Simulation summary

| Crystal | Case | Theory | Near-Fermi-level density of states (DOS, window half-width ≈ 0.2 eV) [states/eV per atom] | Strain energy [meV atom⁻¹] | Average in-plane stress (tensile positive) [GPa] |
|---|---|---|---|---|---|
| cubic Laves phase CaNi2 | -1.2% biaxial strain in the (001) plane | DFT-LDA | 0.907 | 2.091 | -2.025 |